Computed values

At the AM05 level, GeTiSn2O8 (space group R3m) (remark: doubtful: it includes the strain energy of another functional's geometry) shows an enthalpy of mixing ΔH_mix from the R3m end members GeTi₃O₈ and GeSn₃O₈ of -17.97 meV per atom.